Computed values

Formula; Case; Method; Remark; Result
TiN(111) where the next N layer is entirely NH; "reaction N-Ti(NEtMe)3* + NH3 → N-Ti(NH2)(NEtMe)2* + HNEtMe (co-reactant's ligand exchange; following N-H* + Ti(NEtMe)4 → N-Ti(NEtMe)3* + HNEtMe; the grafted Ti is bonded to one N of the surface), 0.93 nm² supercell"; transition-state theory on RPBE//r2SCAN+rVV10; "r2SCAN+rVV10 missed its lab check on barriers; a lower path may exist"; "lg(r/s⁻¹) per free surface site, gas → TS, 1 Torr, 100 °C -30.1; lg(r/s⁻¹) per free surface site, gas → TS, 1 Torr, 200 °C -23.3; lg(r/s⁻¹) per free surface site, gas → TS, 1 Torr, 300 °C -18.9; lg(r/s⁻¹) per free surface site, gas → TS, 1 Torr, 400 °C -15.8"
Ge(111) surface with every top-layer Ge atom singly H-terminated; reaction Ge-H* + ZnEt2 → Ge-ZnEt* + C2H6 (ligand exchange on a hydrogen-ended surface), 1.25 nm² supercell; transition-state theory on ωB97M-V//r2SCAN+rVV10 with a CCSD(T) cluster correction; not checked against measurements; "lg(r/s⁻¹) per free surface site, gas → TS, 1 Torr, 100 °C -10.8; lg(r/s⁻¹) per free surface site, gas → TS, 1 Torr, 200 °C -8.3; lg(r/s⁻¹) per free surface site, gas → TS, 1 Torr, 300 °C -6.6; lg(r/s⁻¹) per free surface site, gas → TS, 1 Torr, 400 °C -5.4; log10(k/s⁻¹) from the adsorbed state at 100 °C -4.7; log10(k/s⁻¹) from the adsorbed state at 200 °C -1.0"
(111) surface of diamond covered with hydrogen except at the reaction site; reaction H2O(g) → OH* + H* (dissociative adsorption) at two neighbouring top atoms (bare C and bare C), 0.88 nm² supercell; transition-state theory on rev-vdW-DF2//r2SCAN+rVV10; "r2SCAN+rVV10 missed its lab check on barriers; a spin crossing wasn't calculated; a structure isn't fully relaxed; its electronic state is in doubt"; "lg(r/s⁻¹) per free surface site, gas → TS, 1 Torr, 700 °C 3.7; lg(r/s⁻¹) per free surface site, gas → TS, 1 Torr, 900 °C 3.7; lg(r/s⁻¹) per free surface site, gas → TS, 1 Torr, 1100 °C 3.8; log10(k/s⁻¹) from the adsorbed state at 700 °C 10.9"
chlorinated α-Al2O3(0001) with 5.1 terminal Cl and 5.1 bridging OH per nm²; reaction O-H* + AlCl3 → O-AlCl2* + HCl (first ligand exchange), cell area 1.37 nm²; transition-state theory on RPBE//r2SCAN+rVV10; "r2SCAN+rVV10 missed its lab check on barriers; a higher saddle may lie on the way; this method's largest rise lies between other states"; "log_10 r for barrier crossing from the gas phase (r in s⁻¹ per unoccupied site, p = 1 Torr, T = 100 °C) -42.4; log_10 r for barrier crossing from the gas phase (r in s⁻¹ per unoccupied site, p = 1 Torr, T = 200 °C) -33.6; log_10 r for barrier crossing from the gas phase (r in s⁻¹ per unoccupied site, p = 1 Torr, T = 300 °C) -27.8; log_10 r for barrier crossing from the gas phase (r in s⁻¹ per unoccupied site, p = 1 Torr, T = 400 °C) -23.7"
NH2/NH-terminated β-Si3N4(0001) (6.0 and 6.0 nm⁻², respectively); reaction N-H* + Si2H6 → N-SiH2(SiH3)* + H2 (first ligand exchange), cell area 1.50 nm²; transition-state theory on RPBE//r2SCAN+rVV10; r2SCAN+rVV10 missed its lab check on barriers; "log_10 r for barrier crossing from the gas phase (r in s⁻¹ per unoccupied site, p = 1 Torr, T = 100 °C) -21.9; log_10 r for barrier crossing from the gas phase (r in s⁻¹ per unoccupied site, p = 1 Torr, T = 200 °C) -17.0; log_10 r for barrier crossing from the gas phase (r in s⁻¹ per unoccupied site, p = 1 Torr, T = 300 °C) -13.8; log_10 r for barrier crossing from the gas phase (r in s⁻¹ per unoccupied site, p = 1 Torr, T = 400 °C) -11.5"
SiO2(101) (α-cristobalite, 4.9 single silanols/nm²); "reaction O-SiH2(NEt2)* + H2O → O-SiH(NEt2)(OH)* + H2 (co-reactant's ligand exchange; following O-H* + SiH2(NEt2)2 → O-SiH2(NEt2)* + HNEt2; the grafted Si is bonded to one O of the surface), cell area 1.63 nm²"; transition-state theory on r2SCAN+rVV10; "this method missed its lab check on barriers; a higher saddle may lie on the way"; "log_10 r for barrier crossing from the gas phase (r in s⁻¹ per unoccupied site, p = 1 Torr, T = 100 °C) -7.8; log_10 r for barrier crossing from the gas phase (r in s⁻¹ per unoccupied site, p = 1 Torr, T = 200 °C) -6.0; log_10 r for barrier crossing from the gas phase (r in s⁻¹ per unoccupied site, p = 1 Torr, T = 300 °C) -4.8; log_10 r for barrier crossing from the gas phase (r in s⁻¹ per unoccupied site, p = 1 Torr, T = 400 °C) -4.0; log10(k/s⁻¹) from the adsorbed state at 100 °C -6.2; log10(k/s⁻¹) from the adsorbed state at 200 °C -2.4"
hydroxylated monoclinic HfO2(-111) with 2.3 terminal and 2.3 bridging OH/nm²; "reaction O-W(NtBu)2(NMe2)* + H2O → O-W(NtBu)2(OH)* + HNMe2 (co-reactant's ligand exchange; following O-H* + W(NtBu)2(NMe2)2 → O-W(NtBu)2(NMe2)* + HNMe2; the grafted W is bonded to two O of the surface), 1.31 nm² supercell"; transition-state theory on r2SCAN+rVV10; "this method missed its lab check on barriers; a higher saddle may lie on the way; the barrier may be largely the molecule's release from another site"; "lg(r/s⁻¹) per free surface site, gas → TS, 1 Torr, 300 °C -4.1; lg(r/s⁻¹) per free surface site, gas → TS, 1 Torr, 400 °C -3.0; log10(k/s⁻¹) from the adsorbed state at 100 °C -13.8; log10(k/s⁻¹) from the adsorbed state at 200 °C -7.9; log10(k/s⁻¹) from the adsorbed state at 300 °C -4.0; log10(k/s⁻¹) from the adsorbed state at 400 °C -1.3"
LiF(100) facet; ligand transfer F* + SOCl2 → Cl* + SOFCl, which hands Cl to a top Li atom (originally bonded to 5 F), 1.18 nm² supercell; transition-state theory on ωB97M-V//r2SCAN+rVV10; "r2SCAN+rVV10 missed its lab check on barriers; a lower path may exist; this method's largest rise lies between other states"; "log10 of the pseudo-first-order rate constant in s⁻¹ per free site, from the gas at 1 Torr and 150 °C -10.0; log10 of the pseudo-first-order rate constant in s⁻¹ per free site, from the gas at 1 Torr and 250 °C -8.0; log10 of the pseudo-first-order rate constant in s⁻¹ per free site, from the gas at 1 Torr and 350 °C -6.6; log10(k/s⁻¹) from the adsorbed state at 150 °C -2.6; log10(k/s⁻¹) from the adsorbed state at 250 °C 0.2; log10(k/s⁻¹) from the adsorbed state at 350 °C 2.1"
hydroxylated wurtzite ZnO(0001), with 5.6 bridging OH per nm²; "reaction O-InMe(dmp)* + H2O → O-In(OH)(dmp)* + CH4 (co-reactant's ligand exchange; following O-H* + InMe2(dmp) → O-InMe(dmp)* + CH4; the grafted In is bonded to one O and one OH of the surface; dmp = 3-dimethylaminopropyl), 1.08 nm² cell"; transition-state theory on r2SCAN+rVV10; "this method missed its lab check on barriers; a higher saddle may lie on the way; other bonds change too; the polar slab has an unscreened field; the reference surface relaxed to a lower form"; "lg(r/s⁻¹) per free surface site, gas → TS, 1 Torr, 200 °C -2.1; lg(r/s⁻¹) per free surface site, gas → TS, 1 Torr, 300 °C -1.4; lg(r/s⁻¹) per free surface site, gas → TS, 1 Torr, 400 °C -0.9; log10(k/s⁻¹) from the adsorbed state at 100 °C -5.3; log10(k/s⁻¹) from the adsorbed state at 200 °C -1.3; log10(k/s⁻¹) from the adsorbed state at 300 °C 1.3"
Si0.5Ge0.5(100)-(2×1), with one F on each dimer atom; "etch step (*Ge)GeF3 + HF(g) → *GeH + GeF4(g) (HF breaking the last Ge-Ge back bond; once the site has reacted with 2 F2), 1.22 nm² cell"; transition-state theory on HSE06-D3(BJ)//r2SCAN+rVV10; "r2SCAN+rVV10 missed its lab check on barriers; one random arrangement of the alloy"; "log10 of the pseudo-first-order rate constant in s⁻¹ per free site, from the gas at 1 Torr and 25 °C -25.7; log10 of the pseudo-first-order rate constant in s⁻¹ per free site, from the gas at 1 Torr and 250 °C -13.7; log10 of the pseudo-first-order rate constant in s⁻¹ per free site, from the gas at 1 Torr and 600 °C -7.2; log10(k/s⁻¹) from the adsorbed state at 25 °C -21.0; log10(k/s⁻¹) from the adsorbed state at 250 °C -6.8; log10(k/s⁻¹) from the adsorbed state at 600 °C 0.7"
bare Ni(111); reaction H2O → OH* + H* (dissociative adsorption), 0.83 nm² cell; transition-state theory on rev-vdW-DF2//r2SCAN+rVV10; r2SCAN+rVV10 missed its lab check on barriers; "lg(r/s⁻¹) per free surface site, gas → TS, 1 Torr, 100 °C -2.2; lg(r/s⁻¹) per free surface site, gas → TS, 1 Torr, 200 °C -1.2; lg(r/s⁻¹) per free surface site, gas → TS, 1 Torr, 300 °C -0.4; lg(r/s⁻¹) per free surface site, gas → TS, 1 Torr, 400 °C 0.1; log10(k/s⁻¹) from the adsorbed state at 100 °C 2.6; log10(k/s⁻¹) from the adsorbed state at 200 °C 4.7"
hydrogen-terminated GaN(0001) surface; reaction AlCH3(g) + H* → AlH(CH3)* (insertion in a surface bond) at a surface Ga atom, H coverage of 3/4 monolayer, surface supercell of 1.05 nm²; transition-state theory on r2SCAN+rVV10; "not checked against measurements; a higher saddle may lie on the way; a lower path may exist"; "lg(r/s⁻¹) per free surface site, gas → TS, 1 Torr, 1100 °C 3.0; log10(k/s⁻¹) from the adsorbed state at 700 °C -0.3; log10(k/s⁻¹) from the adsorbed state at 900 °C 2.0; log10(k/s⁻¹) from the adsorbed state at 1100 °C 3.6"